Calculated properties

When the etch step (*Si)(*SiH)2SiF + HF(g) → (*SiH)2SiF2 + *SiH (HF breaking the Si-Si back bond) on H-covered Si(110) with one adatom bound to each topmost Si (1.25 nm² surface cell) is calculated with HSE06-D3(BJ)//r2SCAN+rVV10 (remark: its k-points omit Γ, so the gap may be too wide), the calculated HOMO–LUMO gap of the thin slab before the step, including surface states is 2.51 eV, the position of the slab's highest filled level prior to reaction, with the vacuum level set to zero is -5.70 eV, the position of the slab's lowest empty level prior to reaction, with the vacuum level set to zero is -3.18 eV, the calculated electronic band gap of the thin slab in the transition structure, with surface states included is 2.43 eV and the calculated electronic band gap of the product-adsorbed thin slab, with surface states included is 2.55 eV.

When the reaction O-H* + SiH3(NiPr2) → O-SiH2(NiPr2)* + H2 (first ligand exchange) on SiO2 (amorphous, OH coverage 4.1 nm⁻²) (1.45 nm² supercell) is calculated with r2SCAN+rVV10 (remark: one patch of a glass that a learned potential made), the calculated HOMO–LUMO gap of the thin slab before reaction (including surface states) is 6.20 eV, the calculated thin-slab band gap with surface states for the activated complex is 4.28 eV and the calculated HOMO–LUMO gap of the thin slab after reaction (including surface states, any gaseous by-product removed) is 4.05 eV.

When the etch step (*N)3SiF + HF(g) + NH3(g) → (*N)2SiF2 + *NH + NH3(g) (HF breaking the Si-N back bond, with NH3 as the proton's relay) on amorphous Si3N4 terminated with 4.3 F atoms and 4.3 NH groups per nm² (attack on the 1.80 Å bond of the Si with pre-reaction bonds to F (1.58 Å) and N (1.73, 1.77, 1.80 Å), in a cell of 1.16 nm²) is calculated with HSE06-D3(BJ)//r2SCAN+rVV10 (remark: its edge-sharing tetrahedra may be unusually reactive; one patch of a glass that a learned potential made; one site of one small amorphous model; the surface is metastable, as it has a lower form), the calculated HOMO–LUMO gap of the thin slab after the step (including surface states, any gaseous product removed) is 5.04 eV, the highest occupied eigenvalue of the reacted slab, referenced to the vacuum level, with no gas-phase products present is -6.97 eV and the lowest unoccupied energy level of the slab relative to vacuum after the reaction step and removal of any gaseous product is -1.93 eV.